DFT results

YbAg [Pm-3m] by r2SCAN meta-GGA → mean Yb Bader volume 17.9 Å^3, mean Ag Bader volume 29.4 Å^3
ErPtZn [Pnma] by r2SCAN meta-GGA → mean Er Bader volume 15.3 Å^3, mean Pt Bader volume 26.3 Å^3, mean Zn Bader volume 14.9 Å^3